| Compound | System | Functional | Distance from Nb to O (the 5th to 6th nearest O) [Å] | Stretching force constant between Nb and O (the 5th to 6th nearest O) [eV/Å²] |
|---|---|---|---|---|
| monoclinic gallium oxide | niobium on the gallium site, q = +2 defect at the Ga(oct) position | DFT-r2SCAN | 2.11 | 2.6 |